Compound; Space group; System; Functional; Theoretical band gap [eV]
HfZrCSi; -; film, in (110) orientation,, ≈12-Å-thick layer with the outermost Si substituted by Ti, indices in the ordered crystal's lattice basis; DFT-HSE06; 0.00
CdIn4Sb4Se; Cm; -; DFT-PBEsol; 0.00
Ag3Zn3In (0001); P63/m; thickness t = 9.3 Å; DFT-r2SCAN; 0.00
MnCuGa; -; film, in (11-20) orientation,, ~8 Å thick, outermost Cu replaced by Li; DFT-HSE06; 0.00